Compound, System, Theory, Remark, Mean optical permittivity
P21/c Hf₀.₅Zr₀.₅O₂ co-doped with 12.5% La on the cation sublattice and 6.25% F on the anion sublattice, "relaxed lattice parameters and positions (zero stress), one Hf₁₄Zr₁₄La₄O₆₀F₄ SQS, no configurational averaging", DFT-r2SCAN, not checked against measurements, 4.51
monoclinic (P21/c) Hf0.5Zr0.5O2 with Ag on 6.25% of the cation sites and compensating vacancies on 4.69% of the O sites, "stress-free, one quasi-random Hf15Zr15Ag2O61 cell", DFT-r2SCAN, not checked against measurements, 4.68
"HfO₂ in the polar orthorhombic Pca2_1 structure with Al replacing 3.12% and Sc replacing 3.12% of the cations, charge-balanced by vacancies on 1.56% of the O sites", "relaxed lattice parameters and positions (zero stress), one Hf₃₀AlScO₆₃ SQS, no configurational averaging", r2SCAN+rVV10, not checked against measurements, 4.67
monoclinic (P21/c) HfO2 with Al on 9.38% of the cation sites and P on 9.38% of the cation sites, "stress-free, one quasi-random Hf26Al3P3O64 cell", DFT-PBEsol, not checked against measurements, 4.61
monoclinic (P21/c) Hf0.75Zr0.25O2 with Sc on 12.5% of the cation sites and compensating vacancies on 3.12% of the O sites, "stress-free, one quasi-random Hf21Zr7Sc4O62 cell", DFT-r2SCAN, not checked against measurements, 4.54
Hf₀.₇₅Zr₀.₂₅O₂:Ga (12.5 cat%) in the monoclinic P21/c phase with compensating V_O on 3.12% of sites, "relaxed lattice parameters and positions (zero stress), one Hf₂₁Zr₇Ga₄O₆₂ SQS, no configurational averaging", DFT-HSE06, not checked against measurements, 4.21
"ZrO₂:(Zn,Mo) in the polar Pca2₁ phase, on 6.25% and 6.25% of cation sites respectively", "relaxed lattice parameters and positions (zero stress), one Zr₂₈Zn₂Mo₂O₆₄ SQS, no configurational averaging", r2SCAN+rVV10, not checked against measurements, 5.27
"ZrO₂, tetragonal, S.G. P42/nmc, cation sites 3.12% Sr and 6.25% Nb", "relaxed lattice parameters and positions (zero stress), one Zr₂₉Nb₂SrO₆₄ SQS, no configurational averaging", DFT-r2SCAN, not checked against measurements, 5.10